{"compound": "Si diffusion along the coincidence interface of Cu(111) with bcc Ta(110)", "system": "heterointerface cell of 14:10 surface cells at 10.2°, Ta lattice strained to fit by 3.1% and -2.7%", "method": "r²SCAN", "remark": "this method missed its lab check; an idealized interface", "energy change on segregation from the lowest-energy site in bulk Cu (negative if energetically favourable) [eV]": -0.41}
{"compound": "MgO", "space_group": "Fm-3m", "system": "Co on Mg's site, net spin 3 μB at charge 0 and 2 μB at charge -1", "method": "r²SCAN", "remark": "this method missed its lab check", "transition level ε(1−/0) measured from the VBM [eV]": 4.08, "transition level ε(1−/0) measured down from the CBM [eV]": 1.61}
{"compound": "free-standing ZrO2 slab (parent phase: polar orthorhombic Pca21, orientation: (001), cation layers: 6)", "system": "1 Ce_Zr per 1×2 surface cell (53 Å²) in cation layer 1 from the P− surface, 2 × (OH⁻ on P+, H⁺ on P−) adsorbed per cell, polar axis ∥ [001]", "method": "one-shot HSE06 on r²SCAN+rVV10 orbitals and geometries", "remark": "not checked against measurements", "E_sol(Ce) per Ce, fluorite CeO2 absorbed, monoclinic ZrO2 expelled [eV per Ce]": -0.300}
{"compound": "2,3-dimethylbutadiene (dmbd) ligand-loss step Ru(dmbd)(CO)3* → Ru(CO)3* + dmbd* on Ru(0001) precovered with 7.5 NH per nm²", "system": "1.59 nm² cell, dmbd: 2,3-dimethylbutadiene", "method": "harmonic transition-state theory on rev-vdW-DF2", "remark": "this method missed its lab check on clean surfaces' barriers; a ligand is bound by another atom than usual; the layer has a lower arrangement that the search missed; a lower path may have been missed; only an estimate, as no saddle converged; may be too fast, as any rise to the separated fragments isn't counted", "log10 of the forward rate coefficient in s⁻¹ at 200 °C": 1.7, "log10 of the forward rate coefficient in s⁻¹ at 300 °C": 4.1, "log10 of the forward rate coefficient in s⁻¹ at 400 °C": 5.8}
{"compound": "amorphous Ga-Zn oxide (Ga:Zn = 2:1)", "system": "O atom (bonded to 2 Ga and 2 Zn at 1.94 to 2.04 Å), defect-free, quenched sample 8", "method": "r²SCAN with semicore states", "remark": "such values missed their lab check; a learned potential made the glass", "¹⁷O quadrupole coupling C_Q (eQV_zz/h) [MHz]": -2.21}
{"compound": "rhombohedral YOF", "space_group": "R-3m", "system": "Gd on Y's site", "method": "r²SCAN", "remark": "this charge state isn't settled", "d_min(Gd–O), q = +2 [Å]": 2.21, "off-center displacement of Gd (charge state +2) [Å]": 0.08}
{"compound": "CF3CO on N/Ir(111) at an N precoverage of 3.9 atoms/nm²", "system": "surface cell area 1.03 nm²", "method": "rev-vdW-DF2", "remark": "this method missed its lab check on clean surfaces", "formation energy (gas-phase reference states: H2O, CH4, HF, H2) [eV]": 3.98, "change in adsorption energy relative to the clean surface (positive = weaker binding) [eV]": 0.34}
{"compound": "cubic yttrium oxide", "system": "germanium–fluorine complex (Ge_Y–F_O), lowest-energy structure taken separately for each charge", "method": "HSE06", "remark": "not checked against measurements", "trace of the relaxation volume tensor for q = +2, E_F at the VBM [Å^3]": -8.4, "ΔV_rel (q = +2, E_F = E_C) [Å^3]": 0.8, "lowest (most negative or least positive) strain derivative of the formation energy among defect orientations, (001) biaxial tension, charge state +2, Fermi level at the valence band maximum [meV/%]": 55, "biaxial strain coefficient of the defect formation energy ((001) plane, tensile positive), highest value over all orientations, charge state +2, Fermi energy at the valence-band edge [meV/%]": 94, "dE_f/dε for uniaxial stress ∥ [110] (ε > 0 in tension, q = +2, E_F = E_VBM, min. over orientations) [meV/%]": 4, "formation energy change per unit tensile strain under [110] uniaxial stress, highest value over orientations, q = +2, E_F at the valence band maximum [meV/%]": 46}
{"compound": "second intermediate in the aqueous cleavage of the Ge-O bond of Ge(OH)F2-OSiH3 (a cluster model of SiGe's oxide) by OH⁻", "system": "3 further explicit waters, etchant at 1 mol/L, associative path; at this point: adduct", "method": "ωB97M-V/SMD//B3LYP-D4", "Wiberg bond index of the Ge–O bond to the leaving group": 0.70, "IAO atomic charge at the Ge centre [e]": 1.80, "net atomic charge of the leaving O from IAO population analysis [e]": -0.98}
{"compound": "monoclinic hafnium oxide", "system": "tin–nitrogen complex (Sn_Hf–N_O), charge 0, spin 1/2, on the O site with 3 Hf at a mean 2.08 Å, about C1 symmetry, nucleus: O with 4 Hf at 2.14 to 2.25 Å, 3.0 Å from the atom with the most spin", "method": "DD-PBE0 on HSE06 geometries", "remark": "this charge is never the stable one", "¹⁷O A_iso [MHz]": -4.28, "¹⁷O anisotropic hfi parameter (A∥ − a)/2 [MHz]": -2.23, "C_Q(¹⁷O) [MHz]": -0.75, "net spin within the atom's Voronoi cell [electrons]": 0.013}
{"compound": "alpha-quartz silica", "space_group": "No. 154", "system": "sodium–gallium complex (Na_i–Ga_Si), charge 0, atom: O with 1 Si at 1.59 Å, 1 Ga at 1.85 Å and 1 Na at 2.16 Å, 1.8 Å from the defect", "method": "HSE06 ΔSCF on r²SCAN geometries", "remark": "such values missed their lab check", "O 1s binding energy shift with respect to the pristine bulk [eV]": -1.06}
{"compound": "GaAs (gallium arsenide)", "system": "zirconium on the gallium site, charge 0, spin 1/2, about D2 symmetry, nucleus: Zr with 4 As at 2.61 Å, part of the defect and with the most spin", "method": "PBEsol on HSE06 geometries", "net spin within the atom's Voronoi cell [electrons]": 0.619}
{"compound": "clean NiSi(010) (Pnma setting, b the shortest axis)", "system": "C atom (bonded to N and 3 C; one of 2 alike) of intact adsorbed W(NtBu)2(NMe2)2, adsorbate coverage of 0.44 per nm²", "method": "r²SCAN on r²SCAN+rVV10 geometries", "remark": "the thin slab distorts; the surface is metastable, as it has a lower form; partly dissociated, with a bond stretched by over 18%", "Bader effective charge of carbon in the ground state [e]": 0.37, "Q_Bader of C (final state, incl. core-hole charge) [e]": -0.67, "adsorbate Bader electron gain in the core-hole state (overstates charge transfer)": 0.62, "difference between the highest and lowest initial-state C 1s shifts of like atoms [eV]": 0.14}
{"compound": "amorphous In-Zn oxide (In:Zn = 2:1)", "system": "O atom (neighbours Zn at 1.97 Å (which has 3 O), In at 2.15 Å (6 O), In at 2.15 Å (6 O), In at 2.31 Å (6 O); 2.7 Å from the defect) at interstitial H (charge -1; as H on metal; nearest metals Zn at 1.7 Å, In at 2.1 Å, In at 2.2 Å, In at 3.0 Å and In at 3.0 Å)", "method": "r²SCAN", "remark": "such values missed their lab check; a learned potential made the glass; usually not the lowest form at this charge", "¹⁷O quadrupole coupling C_Q (eQV_zz/h) [MHz]": 2.89, "asymmetry η_Q of the quadrupole coupling tensor": 0.38}
{"compound": "near-interface Ge dangling bond (three O neighbours) with an extra H, GeO2 on Ge(001)", "system": "3.6 Å from interface 2 on the amorphous GeO2 side", "method": "HSE06", "remark": "one site in one model; a nearby site is lower; a lower state of another sort isn't counted; a lower structure may be missing; not checked against measurements", "detachment energy of hydrogen as a free atom, with the charge state staying at 0 [eV]": 3.55, "H detachment energy to a free atom (electron chemical potential at Ge midgap, positive if bound) [eV]": 3.55}
{"compound": "beta-silicon nitride", "system": "hydrogen–carbon complex (H_i–C_N), N site type: 3 × Si at mean 1.73 Å, spin polarization 0 μB at q = +2 and 1 μB at q = +1, metastable minimum used for q = +1", "method": "HISS", "remark": "one charge is never the lowest (negative U); the pair isn't bound at some charges; one vibration describes it poorly; such values missed their lab check", "S (q = +2, from the q = +1 geometry)": 21, "effective vibrational energy ħΩ of the charge +2 state along the +2/+1 configuration coordinate [meV]": 73, "S (q = +1, from the q = +2 geometry)": 74, "effective vibrational energy ħΩ of the charge +1 state along the +2/+1 configuration coordinate [meV]": 49, "photoluminescence linewidth at 0 K for recombination of a conduction-band electron with the defect in charge state +2 [eV]": 0.81}
{"compound": "a Ga dangling bond (backed by three N) with added H near the interface of Si3N4 on the polar faces of GaN", "system": "0.6 Å into the GaN from interface 1, the Ga face, (0001), of GaN against Si3N4", "method": "HSE06", "remark": "one site in one model; the passivant doesn't stay bonded at the defect; the defect moves or rebonds away from this site; this method missed its lab check", "isotropic N-14 hyperfine coupling constant of the atom with the largest spin density, charge state -1 [MHz]": 17.6}
{"compound": "amorphous In-Ga-O with In:Ga = 1:5", "system": "O atom (bonded to 1 In and 2 Ga at 1.82 to 2.13 Å), defect-free, melt-quenched sample 3", "method": "LAK on r²SCAN geometries", "remark": "such values missed their lab check; a learned potential made the glass", "¹⁷O quadrupole coupling C_Q (eQV_zz/h) [MHz]": 4.99}
{"compound": "Al diffusion along the coincidence interface of Rh(111) with Al-terminated α-Al2O3(0001)", "system": "3:1 supercell match, relative rotation 30°, with the strain (-2.2% and -2.2%) applied to Al2O3", "method": "PBEsol", "remark": "the same calculation in r2SCAN missed its lab check; an idealized interface; the cell's two interfaces act on each other across the thin layer", "energy change on segregation from the lowest-energy site in bulk Rh (negative if energetically favourable) [eV]": -0.36}
{"compound": "amorphous In-Ga-Zn-O (In:Ga:Zn = 5:1:6)", "system": "O atom (bonded to 1 In, 1 Ga and 1 Zn; to 2 In, 1 Ga and 1 Zn without the defect; 1.80 Å from the defect) at interstitial H (charge -1; as a hydroxyl; nearest metals Ga at 2.4 Å, In at 2.5 Å, Ga at 2.5 Å, Zn at 2.6 Å and Zn at 2.6 Å)", "method": "HSE06 on r²SCAN geometries", "remark": "such values missed their lab check; a learned potential made the glass; it may ionize in a larger cell; metals trap two of the electrons, and in HSE06 such forms are almost never as stable as charge +1; includes a lasting rearrangement of the glass", "¹⁷O quadrupole coupling C_Q (eQV_zz/h) [MHz]": 3.53}
{"compound": "an SnS-type monolayer of PbGeTe2 (Ge and Te above, Pb and Te below)", "system": "in a form that is relaxed from a start with the two planes slid opposite ways, and the metals close together between the chalcogens, on the polar form's lattice", "method": "PBEsol", "remark": "not checked against measurements", "energy referenced to the polar state [meV per 4-atom cell]": 217.64}
{"compound": "the gas-phase protolysis Al(CH3)(OH)2 + H2O → Al(OH)3 + CH4", "method": "PW6B95-D3(BJ)//ωB97X-D3(BJ)", "molar reaction enthalpy Δ_rH at T = 298 K [kJ/mol]": -132.0}
{"compound": "amorphous Ga-Zn-O with Ga:Zn = 1:2", "system": "Zn atom (bonded to 4 O; 2.42 Å from the defect) at an O vacancy holding two H (charge +2; as one H on metal and a hydroxyl; the missing O was bonded to 1 Ga and 3 Zn; nearest metals Zn at 1.7 Å, Zn at 2.0 Å, Zn at 2.9 Å, Ga at 3.0 Å and Zn at 3.1 Å)", "method": "r²SCAN", "remark": "not checked against measurements; a learned potential made the glass; includes a lasting rearrangement of the glass; without the cell's charged background, about 0.2 eV higher per unit of positive charge; with the core hole its sign may differ", "initial-state Zn 1s core-level binding energy shift relative to the Zn average in the defect-free film [eV]": 0.01, "Zn 1s BE shift (initial state only, same atom, defective minus pristine) [eV]": 0.37}
{"compound": "diffusion of the interstitial H along the coincidence interface of RuAl(110) with Ti-terminated TiN(111)", "system": "matched at 13:21 surface cells, rotated by 11.3°, TiN strained by 1.7% and -1.2%", "method": "RPBE", "remark": "the same calculation in r2SCAN missed its lab check; an idealized interface", "E_m along [001] [eV]": 0.64, "E_m along [1-10] [eV]": 0.64, "migration barrier along the easiest direction, referenced to bulk [eV]": 0.44, "migration barrier in the easiest direction minus the bulk's, plus the segregation energy [eV]": -0.16}
{"compound": "thermal ALD of CuAl on Al/Cu-terminated η2-CuAl(001) (axes b < c < a) from Cu(hfac)2, then Al(CH3CH(CH2)CH3)3", "system": "doses: 10 Pa for 2 s then 100 Pa for 10 s, with 5 s purges, hfac: hexafluoroacetylacetonate", "method": "a mean-field microkinetic model on rev-vdW-DF2 (worse than guessing on published processes)", "remark": "this model missed its lab check; the precursor already loosens a ligand as it lands; the model has no sink for the precursor's carbon, so any that stays limits growth; saturation is unsure, as dense layers rebuild the surface; no growth of CuAl, with solid Al2O3 favoured; that may be false, as this functional puts deposition too far uphill; the co-reactant alone keeps depositing its own metal", "net number of Al atoms deposited per unit area per cycle at 400 °C [atoms/nm²]": 0.00, "net number of Cu atoms deposited per unit area per cycle at 400 °C [atoms/nm²]": 0.00}
{"compound": "hydroxylated α-Al2O3(0001), with 15.3 bridging OH per nm²", "system": "band of the bend of OH bonded to two Al (the 2nd highest in wavenumber of 3 such; one mode per cell) at the reacting site before the step O-H* + HfBr4 → O-HfBr3* + HBr, 1.4 nm² cell", "method": "PBEsol", "remark": "not checked against measurements; less sure, as it couples to atoms that were held", "infrared band strength per cell for out-of-plane polarisation [km/mol]": 0.0}
{"compound": "zero-bias junction of FE Hf0.5Zr0.5O2(001) (Pca2_1) with Ti-terminated TiN(111) on both sides", "system": "t_FE = 8 cation layers, ordered cations, B1-TiN strained to the FE lattice, abrupt monodomain model, P vs. cubic fluorite", "method": "r²SCAN+rVV10", "remark": "not checked against measurements; the film became distorted at an interface", "E_z in the film (+z along the out-of-plane polarization) [MV/cm]": -3.1}
{"compound": "Mo3Si", "space_group": "Pm-3n", "system": "dissolved Sb, rich limits set by the pure elements or spontaneous vacancies, ignoring other compounds", "method": "RPBE on r²SCAN geometries", "remark": "not checked against measurements", "activation energy for interstitial diffusion at equilibrium under Mo-rich conditions, referenced to the most stable site [eV]": 9.52, "activation energy for interstitial diffusion at equilibrium under Si-rich conditions, referenced to the most stable site [eV]": 8.29}
{"compound": "Al3Sc", "space_group": "Pm-3m", "system": "randomly placed Zr atoms on Sc sites, 5.8 per 100 lattice sites, or 23% of the Sc sites", "method": "r²SCAN on PBEsol geometries", "DOS at E_F [states/(eV atom)]": 0.28}
{"compound": "adsorbed SiH3SiHSiH3 on the mixed Ru/Si-terminated (110) surface of CsCl-type RuSi with a precoverage of 12.3 O atoms per nm²", "system": "surface cell area 0.97 nm²", "method": "rev-vdW-DF2", "remark": "the surface itself rearranges; the layer rearranges into a lower form than its reference; the search may have missed a lower arrangement of the layer; may include a further rebuilding of the surface", "net adsorbate charge (Bader partitioning of the electron density) [e]": 0.20, "work function shift upon adsorption [eV]": -0.31, "highest harmonic wavenumber of the adsorbate [cm⁻¹]": 2188}
{"compound": "amorphous In-Ga-Zn-O (In:Ga:Zn = 1:2:1)", "system": "Ga atom (bonded to 5 O at 1.84 to 2.14 Å), defect-free, melt-quenched sample 7", "method": "LAK on r²SCAN geometries", "remark": "such values missed their lab check; a learned potential made the glass", "NQCC C_Q for Ga-71 [MHz]": 14.9}
{"compound": "an extra C atom in amorphous Ta50Si20N30", "system": "mean over cells, without zero-point energy", "method": "r²SCAN", "remark": "not checked against measurements; a cell of the glass isn't fully settled; the settled glass's own saddles weren't calculated, which makes the barrier unsure; a most stable site has a host atom moved to another place, and a lower one may have been missed; for H in metallic glasses such barriers are mostly above the measured ones; a learned potential made the glass", "diffusion energy barrier [eV]": 2.72}